1. Cu1 Ge1 Ti1 (P6<sub>3</sub>mc, No. 186): DFT (r2SCAN) calculated band gap 0.0 eV
2. As4 Ca2 Cu3 Mg1 (P-4m2, No. 115), Cu-site Au (Au<sub>Cu</sub>) (4-fold site), 1 in 12: DFT (r2SCAN) lattice parameter a 4.253 Å, unit-cell parameter c 10.41 Å, avg. dopant–NN distance (4 neighbors) 2.742 Å, relative change in volume per atom 0.828 %
3. VPdTe4, Cr substituting for V in a sheet, 1 in 6: HISS total spin magnetic moment of the cell 9.097 μB, largest local spin magnetic moment μ<sub>spin</sub> 3.120 μB
4. orthorhombic TlO<sub>4</sub>Cl, (001) surface plane, 11.2 Å film: HISS calculated E<sub>g</sub> (direct) 6.998 eV
5. Ag4 Al1 (I4/m, No. 87), (110) surface plane, 13.5 Å film: HISS (remark: doubtful: it includes the strain energy of another functional's geometry) specific surface energy 1.1 J/m2
6. Hg1 S1 Se2 Zn2 (Cm, No. 8), (010) surface plane, 8.0 Å film: HISS calculated E<sub>g</sub> (direct) 2.707 eV
7. 1T-vanadium disulfide (P-3m1, No. 164), vanadium-site Al (Al<sub>V</sub>), 25% Al: HSE03 total spin magnetic moment of the cell 2.473 μB, largest local spin magnetic moment μ<sub>spin</sub> 1.109 μB
8. Ir1 Ni2 Pd1 Si8 Ta4 (Cm, No. 8): MACE-MPA-0 (machine-learned potential) (remark: doubtful: it relaxed to a cell whose proportions differ from the given one's by over 8%) isotropic shear modulus μ (Hill approximation) 60.14 GPa, polycrystalline Young's modulus (Hill) 158.9 GPa, maximum zone-centre phonon frequency ω<sub>max</sub> of the modelled cell 350.1 cm-1, ΔH<sub>mix</sub> relative to Ta<sub>2</sub>PdNiSi<sub>4</sub> (Pm) and Ta<sub>2</sub>IrNiSi<sub>4</sub> (Pm) -0.686 meV atom⁻¹, Poisson's ratio (Voigt–Reuss–Hill average) 0.321, aggregate compressional wave velocity V<sub>P</sub> 4.859 km/s
9. Ba1 Fe1 Nb1 O6 Pb1 (F-43m, No. 216): DFT (PBEsol) magnetization M 0.5 μB/atom
10. B8 Co7 Ni1 (Pm, No. 6): r2SCAN+rVV10 (remark: doubtful: the average over energy may be far from the value at the Fermi level itself, and can even change the other way) near-Fermi-level density of states (DOS, window half-width ≈ 0.4 eV) 0.300 states/eV per atom
11. NaHgSe (C2/m): HSE12 calculated E<sub>g</sub> (direct) 2.514 eV, hole conductivity effective mass (directional harmonic mean) 0.502 m₀
12. Cu2 Se1 Sn1 Te3 Zn1 (Cm, No. 8), (010) surface plane, 12.7 Å film: DFT (r2SCAN) specific surface energy 0.6 J/m2
13. Al16 Rh7 Ti6 (Fm-3m, No. 225), Al-site Cd (Cd<sub>Al</sub>) (9-fold site), 1 in 16: DFT (r2SCAN) ΔE<sub>sub</sub> 2.1 eV
14. Cd1 F1 H1 O1, film, in (010) orientation,, about 11 Å thick (on the ordered crystal's own axes), with Br for the outermost F: DFT (PBEsol) E<sub>vac</sub> − E<sub>CBM</sub> 5.1 eV
15. ordered Hf<sub>0.5</sub>Zr<sub>0.5</sub>O<sub>2</sub> (I4<sub>1</sub>md, No. 109), Hf-site Sc (Sc<sub>Hf</sub>), 1 in 4: r2SCAN+rVV10 (remark: doubtful: the cells may differ in a second way, such as a distortion that only some of them made, so their differences needn't come from the stated change) largest local spin magnetic moment μ<sub>spin</sub> 0.530 μB
16. S1 Zr3 (I-4, No. 82), (110) surface plane, 15.2 Å film: DFT (LDA) electron work function 3.6 eV
17. Ba<sub>2</sub>FeNbO<sub>6</sub> (barium iron niobate) (Fm-3m, No. 225), neutral vacancy on the Nb sublattice (V<sub>Nb</sub>), 40-atom cell: DFT (r2SCAN) (remark: not the ground state) total spin magnetic moment of the cell 15 μB, largest local spin magnetic moment μ<sub>spin</sub> 3.788 μB
18. FeCoNi, (001) film, about 11 Å thick (on the ordered crystal's own axes): hybrid DFT (HSE06) near-Fermi-level density of states (DOS, window half-width ≈ 0.2 eV) 0.230 states/eV per atom, near-E<sub>F</sub> spin polarization -20.27 %, largest local spin magnetic moment μ<sub>spin</sub> 3.432 μB
19. AlB<sub>2</sub> (aluminum diboride), film, in (10-11) orientation,, about 10 Å thick: PBEsol+SOC near-Fermi-level density of states (DOS, window half-width ≈ 0.2 eV) 0.099 states/eV per atom
20. Mn4 Nb1 Zr1 (F-43m, No. 216), neutral Mn on the Zr site (Mn<sub>Zr</sub>), 24-atom cell, from the pure elements: r2SCAN+rVV10 formation energy E<sub>f</sub> 1.1 eV
21. Au5 Cu1 (P-62m, No. 189), neutral O interstitial (O<sub>i</sub>), 36-atom cell: DFT (PBEsol) (remark: doubtful) near-Fermi-level density of states (DOS, window half-width ≈ 0.4 eV) 0.343 states/eV per atom
22. Ge4 Ir1 (P3<sub>1</sub>21, No. 152), Ir-site Sn (Sn<sub>Ir</sub>), 1 in 6: hybrid DFT (HSE06) near-Fermi-level density of states (DOS, window half-width ≈ 0.4 eV) 0.247 states/eV per atom
23. Hg3Zn2Se2Te3 (Cm), neutral Hg-on-Zn antisite (next to 2 Se and 2 Te), 30-atom cell, from the pure elements: r2SCAN+rVV10+SOC (remark: doubtful: it includes the strain energy of another functional's geometry) formation energy E<sub>f</sub> 0.7 eV
24. SrYIr4 (F-43m), La substituting for Sr, 1 in 4: SevenNet-l3i5 (machine-learned potential) ΔE<sub>sub</sub> -1.4 eV
25. Al8 Co1 Pt2 Rh3 (Cm, No. 8): r2SCAN+rVV10 mean atomic volume 14 A^3/atom
26. As1 Br1 S1 (P2<sub>1</sub>/m, No. 11), 2D slab, 1 layer: HSE06+D3 E<sub>vac</sub> − E<sub>CBM</sub> 4.5 eV
27. Co1 Ga1 Sn1 (Ima2, No. 46): DFT (LDA) near-Fermi-level density of states (DOS, window half-width ≈ 0.4 eV) 0.763 states/eV per atom
28. Al2 Ga1 In1 O6 (R3m, No. 160), In-site Si (Si<sub>In</sub>), 1 in 4: vdW-DF3-opt1 (remark: doubtful) ΔE<sub>sub</sub> -1.6 eV
29. Mo2 Ru1 Ti2 (I4/mmm, No. 139), Ti-site Zr (Zr<sub>Ti</sub>), 1 in 10: PET-MAD-S 1.6 (machine-learned potential) ΔE<sub>sub</sub> 0.5 eV
30. Cl3 F1 K2 V1 (Immm, No. 71), (010) surface plane, 12.2 Å film: HSE12s (remark: not the ground state) calculated band gap 3.6 eV
31. C2 La6 N1 (C2/m, No. 12), (010) surface plane, 7.3 Å film: DFT (PBEsol) average nearest-neighbor distance 2.374 Å, geometric slab thickness excluding atomic radii 5.749 Å, closest atom–atom distance 2.224 Å
32. Ca2Pd2Si (Fdd2), neutral Si vacancy, 30-atom cell, from the pure elements: r2SCAN+SOC (remark: doubtful: it includes the strain energy of another functional's geometry) formation energy E<sub>f</sub> 2.5 eV